{"formula": "Al₃TaN₄(0001) slab", "sg": "P3m1", "xc": "r²SCAN", "surface energy γ [J/m2]": 2.1}
{"formula": "KScO₂", "sg": "Pna2₁", "xc": "r²SCAN", "bulk elastic modulus [GPa]": 52}